DFT results

formula; system; functional; remark; result
reactant complex of the gas-phase ligand exchange MoCp2Cl2 + AlCl3 → MoCpCl3 + AlCpCl2; S = 0; ωB97X-D3(BJ); spin-contaminated; "Mo–C distance (bond broken in the reaction) 2.23 Å; Mayer bond order of the Mo–C bond broken in the reaction 2.69; Al–Cl distance (bond broken in the reaction) 2.13 Å; Mayer bond order of the Al–Cl bond broken in the reaction 1.03; r_Mo–Cl (bond formed during the reaction) 4.12 Å; Mo-Cl MBO (bond formed on reaction) 0.00"
gas-phase ligand-exchange TS for Mo(CH2CHCH2)4 + SiH2Cl2 → Mo(CH2CHCH2)3Cl + SiH2ClCH2CHCH2; on the S = 0 spin surface; ωB97X-D3(BJ); -; "length of the breaking Mo–C bond 2.56 Å; Mayer bond order of the breaking Mo–C bond 0.71; length of the breaking Si–Cl bond 2.35 Å; Mayer bond order of the breaking Si–Cl bond 0.70; length of the developing molybdenum–chlorine bond 4.22 Å; Mayer's bond order for the nascent molybdenum-chlorine bond 0.04"